According to HSEsol, Cd7Zn24AlPTe31 [#8] has a magnetic moment of 0.00 μB/atom.
According to r2SCAN+U, Mo3O8 [#11] has a shear modulus of 46 GPa and a Young's modulus of 120 GPa.
At the r²SCAN level, the (2-1-12) surface of Ti6Cu8O3 [P-3] shows a work function of 3.81 eV.
According to r²SCAN, a (210)-oriented surface of MgRh3Ge2 [#62] has a work function of 4.50 eV.
At the r²SCAN level, ReNiSiP [P63mc] shows a density of 9.47 g/cm³, an energy above competing phases of 129 meV/atom, a cohesive energy of 5.40 eV/atom and a states at Fermi level of 0.33 per eV per atom.
At the HSE level, Ba2Nb2O7 [Cmc21] shows a calculated band gap of 4.09 eV.
According to GGA-PBEsol, orthorhombic Pb3O4 [Pbam] has a formation energy of -1.05 eV/atom. In the lab, Pb3O4 (P42/mbc) shows a formation enthalpy of -718 kJ/mol (298 K).
According to r2SCAN+rVV10, HgGa2Se2 [#166] has a density of 6.26 g/cm³, an energy above competing phases of 47 meV/atom and a cohesive energy of 2.92 eV/atom.
According to r²SCAN, AcRhSi3 [I4mm] has a formation energy of -0.79 eV/atom.
According to HSE, ZnGaAlO4 [#74] has a magnetic moment of 0.00 μB/atom.
According to r²SCAN, Mn2Au2OS3 [#156] (remark: the magnetic order is undecided) has a largest atomic moment of 3.73 μB, a magnetisation of 0.00 T, a size of the spin polarisation at Fermi level of 0.00 % and a lead of parallel spins over the best other order of -2 meV per magnetic atom.
According to r²SCAN, a (103)-oriented surface of CaBe2N2 [#140] has a surface energy of 1.26 J/m2.